First-principles data

r2SCAN gives a neutral Al interstitial in Zr2AgAl in P4/mmm (32-atom cell) a greatest distance moved by any host atom of 0.485 angstrom. r2SCAN predicts that the neutral silicon self-interstitial in Si5C in P2/m (24-atom cell) has a greatest distance moved by any host atom of 1.456 angstrom. r2SCAN gives the neutral nitrogen self-interstitial in Ta6NbN7 in Amm2 (28-atom cell) a greatest distance moved by any host atom of 0.682 angstrom. r2SCAN predicts that a neutral K vacancy (next to 1 Sb) in K2Ca2SbBi in P4mm (24-atom cell) has a greatest distance moved by any host atom of 0.187 angstrom. r2SCAN predicts that the neutral gallium self-interstitial in In6GaN2As5 in R3m (42-atom cell) has a greatest distance moved by any host atom of 1.882 angstrom. HSE06 gives a neutral fluorine vacancy (site 4 of 4) in InNH5OF4 in P-1 (24-atom cell) a greatest distance moved by any host atom of 0.800 angstrom. r2SCAN gives the neutral tantalum self-interstitial in Ta3NbW2C3 in P3m1 (36-atom cell) a greatest distance moved by any host atom of 0.261 angstrom. r2SCAN predicts that the neutral scandium self-interstitial in MgYSc2O in P4/mmm (30-atom cell) has a greatest distance moved by any host atom of 1.154 angstrom. r2SCAN gives the neutral sulfur self-interstitial in Sc5PS4 in Immm (30-atom cell) a greatest distance moved by any host atom of 0.515 angstrom. r2SCAN predicts that neutral interstitial carbon in Ti3Ta2Ge3 in P63/mcm (32-atom cell) has a greatest distance moved by any host atom of 0.197 angstrom. PBEsol predicts that the neutral oxygen self-interstitial in BaEuFe2O5 in P4/mmm (36-atom cell) (remark: not the ground state) has a greatest distance moved by any host atom of 0.129 angstrom. r2SCAN gives a neutral yttrium antisite on the platinum site (site 2 of 5) in Y2Pt8P in Cm (33-atom cell) a greatest distance moved by any host atom of 1.031 angstrom. r2SCAN gives neutral interstitial hydrogen in Y2O2Te in I4/mmm (25-atom cell) a greatest distance moved by any host atom of 0.211 angstrom. PBEsol predicts that the neutral silicon self-interstitial in Ag2SiTe3 in P21/c (24-atom cell) has a greatest distance moved by any host atom of 2.284 angstrom. r2SCAN gives a neutral K interstitial in CsKCdSn in Amm2 (32-atom cell) a greatest distance moved by any host atom of 2.075 angstrom. r2SCAN gives a neutral P interstitial in In8PAs3Sb4 in R3m (48-atom cell) a greatest distance moved by any host atom of 1.456 angstrom.